Computed values

Compound & Symmetry & System & Method & Calculated bandgap [eV] & expt. \\
\hline
SnSe2 & R-3m & - & vdW-DF-cx & 0.0 & SnSe2 (CdI2 type (C6), P-3m1): band gap = 1.0 eV (indirect) \\
Ni3Pd2CuSn2 & Pm & - & DFT-PBEsol & 0.0 & - \\
Ag5Al4 & P-1 & -0.75% uniaxial strain along [001] & v2-sregTM & 0.0 & - \\
Cd3In & Pm-3m & +2.4% equibiaxial strain in (001) & DFT-HSE06 & 0.0 & - \\